{"formula": "rearranged form of bare C54-TiSi2(001), after adsorbing 30.6 F per nm²", "case": "1.57 nm² surface cell", "xc": "r2SCAN+rVV10", "remark": "a rebuilt layer, which a real surface needn't reach; from a provisional projection", "ICOHP before modification, averaged over the intact back bonds to the Si and Ti neighbors of surface Ti that goes on to bind 1 added F [eV]": -1.55, "average ICOHP of intact back bonds to Si and Ti after modification, for surface Ti bonded to 1 added F [eV]": -1.49}